DFT results

According to GGA-PBEsol, an intermetallic W2Co3Ni3(10-10) slab in R32 (3.9 Å thin film) has a specific surface energy of 2.96 J/m2. According to HSE06 hybrid DFT, the (010) face of VNbO4 (vanadium niobium oxide) in C2/c (10.0 Å thin film) has a specific surface energy of 0.06 J/m2. According to GGA-PBEsol, the (10-10) surface of ScPd6Sn2 in P-62m (6.5 Å film) has a specific surface energy of 1.30 J/m2. According to r2SCAN+SOC, the (100) surface of BaCu2Si in Pmmn (8.3 Å film) (remark: doubtful: it includes the strain energy of another functional's geometry) has a specific surface energy of 0.87 J/m2. According to DFT-LDA, the (100) surface of B5N4P in I-4 (12.1 Å film) (remark: doubtful: it includes the strain energy of another functional's geometry) has a specific surface energy of 4.05 J/m2. At the WC level, an epsilon-iron monosilicide(001) slab (8.8 Å thin film) (remark: doubtful: it includes the strain energy of another functional's geometry) shows a specific surface energy of 2.59 J/m2. According to r2SCAN+SOC, a Sc5SeS5(100) slab in C2/m (5.5 Å thin film) (remark: doubtful: it includes the strain energy of another functional's geometry) has a specific surface energy of 1.64 J/m2. At the PET-OMAD-S (machine-learned potential) level, an intermetallic Ta5Rh(110) slab in P4/mmm (6.9 Å thin film) shows a specific surface energy of 2.56 J/m2. According to r2SCAN meta-GGA, a thallium(III) selenide(010) slab in C2/c (6.3 Å thin film) has a specific surface energy of 0.16 J/m2. At the DFT-LDA level, an intermetallic FePt4Pd4(110) slab in I4/mmm (11.6 Å thin film) (remark: doubtful: it includes the strain energy of another functional's geometry) shows a specific surface energy of 2.12 J/m2. At the MACE-MPA-0 (machine-learned potential) level, a potassium chromite(11-20) slab in P6_3/mmc (7.6 Å thin film) (remark: not the ground state) shows a specific surface energy of 0.97 J/m2. According to HSE06 hybrid DFT, the (111) face of Ca2Rh6B (calcium rhodium boride) in Fm-3m (14.0 Å thin film) (remark: doubtful: it includes the strain energy of another functional's geometry) has a specific surface energy of 1.55 J/m2. According to r2SCAN meta-GGA, the (100) face of Ca2AlF8 (calcium aluminum fluoride) in C2/m (4.4 Å thin film) has a specific surface energy of 0.71 J/m2. According to GGA-PBEsol, an In5AlAs3Sb3(010) slab in Amm2 (8.6 Å thin film) (remark: doubtful: the cells may differ in a second way, such as a distortion that only some of them made, so their differences needn't come from the stated change) has a specific surface energy of 0.43 J/m2. According to r2SCAN meta-GGA, an intermetallic Pd2InGa(11-20) slab in P6_3/mmc (8.3 Å thin film) has a specific surface energy of 1.23 J/m2. At the HSE03 level, the (001) surface of V2NiSi2 in C2/m (7.6 Å film) (remark: doubtful: it includes the strain energy of another functional's geometry) shows a specific surface energy of 2.61 J/m2.